Calculated properties

Calculations on dicobalt germanide (Co₂Ge) (space group #129) with OFR2 yield a magnetization M of 0.68 μB per atom. Calculations on Ce2Ni2Sn (space group Immm) with PBEsol+SOC yield a magnetization M of 0.12 μB per atom. Calculations on the (11-20) surface of ZnMoF6 (space group R-3) (7.8 Å film) with HSE yield a magnetization M of 0.25 μB per atom. With r²SCAN, we obtain for a thin film exposing the (100) face of Ni₅Pd₇ (about 11 Å thick, with Cu for the outermost Ni) a magnetization M of 0.48 μB per atom. Calculations on MnNi4Si4Ge2 (space group C2) with HSE yield a magnetization M of 0.41 μB per atom. Calculations on a thin film exposing the (001) face of Co₄Fe₃ (about 10 Å thick ({100} on the underlying cubic axes)) with vdW-DF-cx+SOC yield a magnetization M of 2.11 μB per atom. With r²SCAN, we obtain for Ni₂SmB₂C (space group #139) a magnetization M of 0.95 μB per atom. Calculations on the (001) surface of MnCo5Ga6 (space group Immm) (6.0 Å film) with r²SCAN+rVV10 (remark: doubtful) yield a magnetization M of 0.69 μB per atom.